Simulation summary

Within r2SCAN, an O atom (bonded to 1 In and 2 Ga; 2.71 Å from the defect) at interstitial H (charge -1; as a hydroxyl; nearest metals Zn at 2.3 Å, Ga at 2.3 Å, In at 2.5 Å, Ga at 2.8 Å and In at 2.8 Å) in amorphous InGaZnO₄ cooled from the melt at 3 K/ps (remark: not checked against measurements; a learned potential made the glass; it may ionize in a larger cell; metals trap two of the electrons, and in HSE06 such forms are almost never as stable as charge +1; without the cell's charged background, about 0.2 eV higher per unit of positive charge; with the core hole its sign may differ) is found to have an O 1s binding energy shift in the initial-state approximation, relative to the O mean in the pristine film of -0.54 eV and an initial-state O 1s core-level shift (CLS) from the same atom's binding energy in the pristine structure of -0.09 eV.